{"formula": "La2NiCuC", "sg": "P4/mmm", "case": "on the lattice of La2NiZnC", "xc": "HSE", "DOS near EF (about ±0.2 eV) [states/eV per atom]": 0.563, "spin polarization around the Fermi energy [%]": 21.88, "max. atomic spin moment ms [μ_B]": 0.376}